Computed values

CdHg2Se3 in Cmc2_1, orthorhombic by PBEsol+D3(BJ) (remark: doubtful: it includes the strain energy of another functional's geometry) => enthalpy of formation -0.25 eV/atom
MgHgZn2O4 in Pmm2 by HSE06 hybrid DFT (remark: doubtful: it includes the strain energy of another functional's geometry) => enthalpy of formation -1.47 eV/atom
Na2TeO4 in I4/mmm, tetragonal by LAK (remark: doubtful: it includes the strain energy of another functional's geometry) => enthalpy of formation -1.57 eV/atom [experiment: Na2TeO4 (phase not stated): formation enthalpy -1309 kJ/mol]
CaSc2Au3 in P4/mmm by r2SCAN meta-GGA => enthalpy of formation -0.86 eV/atom
RbBrF in I4/mmm, tetragonal by DFT (PBEsol) => enthalpy of formation -1.89 eV/atom
ordered Sn0.5Ge3.5C in I-4m2, tetragonal by DFT-LDA => enthalpy of formation 0.56 eV/atom
NbRuSi2 in P4/nmm by DFT (PBEsol) => enthalpy of formation -0.46 eV/atom
LaMg3 in P6_3/mmc, hexagonal by PET-MAD-S 1.6 (machine-learned potential) => enthalpy of formation -0.12 eV/atom [experiment: LaMg3 (Fm-3m): formation enthalpy -53.6 kJ/mol]
SrPbCu2P2 in P-3m1 by DFT-LDA (remark: doubtful: it includes the strain energy of another functional's geometry) => enthalpy of formation -0.45 eV/atom
CaTiIr in P4/nmm, tetragonal by rSCAN (remark: doubtful: it includes the strain energy of another functional's geometry) => enthalpy of formation -0.66 eV/atom
NaY2AgSe4 in P2/m, monoclinic by DFT (PBEsol) => enthalpy of formation -1.43 eV/atom
PtCuPS2 in Cmc21 by r2SCAN+SOC => enthalpy of formation -0.56 eV/atom